Simulation summary

At the HISS level, Li on Ga's site next to Zn on Ga's site in wurtzite GaN in P63mc (net spin 1 μB at charge 0 and 2 μB at charge -1, in a metastable form at charge -1) (remark: such values missed their lab check) shows an emission FWHM at 0 K for hole capture in charge state -1 of 0.45 eV.
At the DD-r²SCAN level, lead replacing cadmium (PbCd) in CdTe (total magnetic moment 0 μB for q = +2 and 1 μB for q = +1) (remark: such values missed their lab check) shows an emission bandwidth at 0 K for electron capture by a center of charge +2 of 0.16 eV.
According to DD-r²SCAN, aluminum replacing zirconium neighboring hydrogen at an interstitial site (Al(Zr)–Hᵢ) in ZrHfO₄ in Pc (total magnetic moment 0 μB for q = 0 and 1 μB for q = -1) (remark: one charge is never the lowest (negative U); the host also self-traps holes; such values missed their lab check) has an emission FWHM at 0 K for hole capture in charge state -1 of 0.56 eV.
According to HSE, carbon replacing nitrogen neighboring a vacancy on the nitrogen sublattice (CN–VN) in beta-Si₃N₄ in P6₃/m (on N bonded to 3 Si at 1.74 Å on average and N bonded to 3 Si at 1.74 Å on average, magnetization 0 μB per cell at charge -2 and 1 μB per cell at charge -3) (remark: the pair isn't bound at some charges; such values missed their lab check) has an emission FWHM at 0 K for hole capture in charge state -3 of 0.60 eV.
According to r²SCAN, carbon at an interstitial site (Cᵢ) in monoclinic ZrO₂ (total magnetic moment 1 μB for q = +1 and 0 μB for q = 0) (remark: one charge is never the lowest (negative U); the host also self-traps holes; such values missed their lab check) has an emission FWHM at 0 K for hole capture in charge state 0 of 0.62 eV.
According to HISS, an oxygen divacancy (VO–VO) in alpha-Al₂O₃ in R3̄c (total magnetic moment 0 μB for q = +2 and 1 μB for q = +1) (remark: such values missed their lab check) has an emission bandwidth at 0 K for electron capture by a center of charge +2 of 0.69 eV and an emission FWHM at 0 K for hole capture in charge state +1 of 0.70 eV.
At the HSE level, an indium substitutional neighboring iron at an interstitial site (In(Si)–Feᵢ) in Si (total magnetic moment 4 μB for q = +1 and 3 μB for q = 0) (remark: such values missed their lab check) shows an emission bandwidth at 0 K for electron capture by a center of charge +1 of 0.09 eV.
At the HISS level, aluminum replacing hafnium neighboring a vacancy on the oxygen sublattice (AlHf–VO) in baddeleyite-type HfO₂ (4-fold Hf-coordinated O site, mean distance 2.20 Å, total magnetic moment 1 μB for q = 0 and 0 μB for q = -1, metastable configuration for q = 0) (remark: the host also self-traps holes; such values missed their lab check) shows an emission FWHM at 0 K for hole capture in charge state -1 of 0.51 eV.
At the HISS level, strontium replacing aluminum (SrAl) in AlN (total magnetic moment 1 μB for q = 0 and 0 μB for q = -1) (remark: such values missed their lab check) shows an emission bandwidth at 0 K for electron capture by a center of charge 0 of 0.53 eV and an emission FWHM at 0 K for hole capture in charge state -1 of 0.52 eV.
At the r²SCAN level, a silicon-vacancy complex (SiC–VC) in diamond (C) (total magnetic moment 2 μB for q = 0 and 1 μB for q = -1) (remark: such values missed their lab check) shows an emission bandwidth at 0 K for electron capture by a center of charge 0 of 0.13 eV and an emission FWHM at 0 K for hole capture in charge state -1 of 0.19 eV.
According to HISS, hydrogen at an interstitial site (Hᵢ) in 2H-WSe₂ in P6₃/mmc (total magnetic moment 0 μB for q = +1 and 1 μB for q = 0) (remark: such values missed their lab check) has an emission FWHM at 0 K for hole capture in charge state 0 of 0.17 eV.
According to r²SCAN, bismuth replacing yttrium (BiY) in cubic Y₂O₃ (6-fold O-coordinated Y site, mean distance 2.28 Å, total magnetic moment 1 μB for q = -1 and 0 μB for q = -2, metastable configuration for q = -2) (remark: one charge is never the lowest (negative U); the host also self-traps holes; such values missed their lab check) has an emission FWHM at 0 K for hole capture in charge state -2 of 0.42 eV.
According to HISS, phosphorus replacing carbon neighboring phosphorus replacing silicon (PC–PSi) in 4H-SiC (on a hexagonal C lattice site and a quasi-cubic Si lattice site, total spin moment 1 μB in the +1 charge state and 0 μB in the 0 charge state) (remark: one charge is never the lowest (negative U); such values missed their lab check) has an emission FWHM at 0 K for hole capture in charge state 0 of 0.56 eV.
At the DD-r²SCAN level, nitrogen replacing oxygen neighboring tin replacing gallium (NO–SnGa) in ZnGaInO₄ in P2/m (cation-ordered structure, O site coordinated by 2 Ga + 2 Zn, average distance 2.03 Å, total magnetic moment 1 μB for q = +1 and 0 μB for q = 0, metastable configuration for q = 0) (remark: such values missed their lab check) shows an emission bandwidth at 0 K for electron capture by a center of charge +1 of 0.47 eV and an emission FWHM at 0 K for hole capture in charge state 0 of 0.43 eV.
At the HSE level, nitrogen replacing oxygen (NO) in anatase (TiO₂) (total magnetic moment 1 μB for q = 0 and 0 μB for q = -1) (remark: one charge is never the lowest (negative U); such values missed their lab check) shows an emission bandwidth at 0 K for electron capture by a center of charge 0 of 0.63 eV.
At the HISS level, Hg on In's site in bixbyite In2O3 in Ia-3 (on the In site with 6 O neighbours at a mean 2.19 Å, net spin 1 μB at charge 0 and 0 μB at charge -1) (remark: the host also self-traps holes; such values missed their lab check) shows an emission FWHM at 0 K for hole capture in charge state -1 of 0.44 eV.